Calculated properties

GGA-PBE run on ordered PbHf0.5Ti0.5O3 in P4mm, +1.5% (100) biaxial strain (remark: doubtful) finished: lattice parameter c = 4.362 Å
LDA run on ordered Ta0.5Nb0.5N in P-6m2, +3% [11-20] uniaxial strain finished: lattice parameter c = 5.679 Å, theoretical density = 11.74 g cm⁻³, average distance from each atom to its closest neighbor = 2.195 Å, minimum distance from Nb to its nearest neighbors = 2.202 Å, maximum distance from Nb to its first-shell neighbors = 2.230 Å, average lateral strain = -0.668 %
GGA-PBE run on Cs2HfCl3I3 in R3m (remark: doubtful) finished: lattice parameter c = 19.53 Å
GGA-PBE run on LiFePO4 in Fdd2, no spin (remark: doubtful) finished: lattice parameter c = 9.395 Å
PBE+D3(BJ) run on LiGaSSe in P-6m2 (remark: doubtful) finished: lattice parameter c = 16.34 Å, mean bond length between the Li site and its 4 nearest neighbours = 2.571 Å
GGA-PBE run on In2Ag4Cl5Br in P3m1, -1% biaxial strain in the (10-10) plane finished: lattice parameter c = 23.30 Å, theoretical density = 3.942 g cm⁻³, average distance from each atom to its closest neighbor = 2.716 Å, minimum distance from Ag to its nearest neighbors = 2.596 Å, maximum distance from Ag to its first-shell neighbors = 2.701 Å, relative change in the (10-10) interplanar spacing = 1.386 %
GGA-PBEsol run on RuWO5 in I4mm (remark: doubtful) finished: lattice parameter c = 8.663 Å
GGA-PBEsol run on cesium silver antimony iodide (Cs2AgSbI6) in P4/mmm, +1.2% (100) biaxial strain finished: lattice parameter c = 12.22 Å, theoretical density = 4.881 g cm⁻³, average distance from each atom to its closest neighbor = 3.150 Å, minimum distance from I to its nearest neighbors = 2.930 Å, maximum distance from I to its first-shell neighbors = 3.116 Å, relative change in the (100) interplanar spacing = -0.683 %
GGA-PBE run on TaTiN in P4/nmm, +1% (100) biaxial strain finished: lattice parameter c = 8.154 Å, theoretical density = 10.42 g cm⁻³, average distance from each atom to its closest neighbor = 2.224 Å, minimum distance from Ti to its nearest neighbors = 2.266 Å, maximum distance from Ti to its first-shell neighbors = 2.266 Å
GGA-PBEsol run on Sc3Ga2N5 in I4/mmm, +3% biaxial strain in the (100) plane finished: lattice parameter c = 22.12 Å, theoretical density = 5.173 g cm⁻³, average distance from each atom to its closest neighbor = 2.139 Å, minimum distance from Ga to its nearest neighbors = 2.033 Å, maximum distance from Ga to its first-shell neighbors = 2.237 Å, relative change in the (100) interplanar spacing = -1.394 %
GGA-PBE run on TiWO5 in I4mm, P = 3 GPa (remark: doubtful) finished: lattice parameter c = 9.124 Å
GGA-PBE run on Ba2SnTiO6 in P4/mmm, +1% uniaxial strain along [100] finished: lattice parameter c = 8.177 Å, theoretical density = 6.382 g cm⁻³, average distance from each atom to its closest neighbor = 2.192 Å, minimum distance from Ti to its nearest neighbors = 1.964 Å, maximum distance from Ti to its first-shell neighbors = 2.080 Å, average lateral strain = -0.249 %
GGA-PBEsol run on beta-silicon nitride, +3.6% [11-20] uniaxial strain finished: lattice parameter c = 2.900 Å, theoretical density = 3.126 g cm⁻³, average distance from each atom to its closest neighbor = 1.742 Å, minimum distance from N to its nearest neighbors = 1.736 Å, maximum distance from N to its first-shell neighbors = 1.763 Å, average lateral strain = -0.968 % [experimental value: unstrained Si3N4 (β (hP14), P63/m): a = 7.608, c = 2.911 Å; unstrained Si3N4 (β, P63/m): density = 3.187 g/cm³ (calculated from lattice constants)]
GGA-PBEsol run on SiGa in I-4m2 finished: lattice parameter c = 2.692 Å, theoretical density = 4.909 g cm⁻³
GGA-PBEsol run on Pb2GeSe3 in P-3m1, +1% (10-10) biaxial strain finished: lattice parameter c = 10.42 Å, theoretical density = 7.658 g cm⁻³, average distance from each atom to its closest neighbor = 2.929 Å, minimum distance from Ge to its nearest neighbors = 2.827 Å, maximum distance from Ge to its first-shell neighbors = 2.844 Å, relative change in the (10-10) interplanar spacing = -0.880 %
GGA-PBEsol run on Pb2HfNbO6 in P4/mmm, +0.75% (100) biaxial strain finished: lattice parameter c = 8.207 Å, theoretical density = 9.500 g cm⁻³, average distance from each atom to its closest neighbor = 2.199 Å, minimum distance from Hf to its nearest neighbors = 2.028 Å, maximum distance from Hf to its first-shell neighbors = 2.090 Å, relative change in the (100) interplanar spacing = -0.449 %